DFT results

low-density non-crystalline InGaZnO4 (mass density 4.75 g/cm³), In atom (bonded to 5 O; to 6 O without the defect; 2.17 Å from the defect) at an O vacancy (charge +2; the missing O was bonded to 2 In, 1 Ga and 1 Zn; nearest metals Ga at 2.1 Å, In at 2.2 Å, In at 2.7 Å, Zn at 2.9 Å and Ga at 3.1 Å)
functional: HSE06 on r²SCAN geometries
remark: such values missed their lab check, which had only other elements; a learned potential made the glass; includes a lasting rearrangement of the glass
quadrupole coupling C_Q of ¹¹⁵In: 406 MHz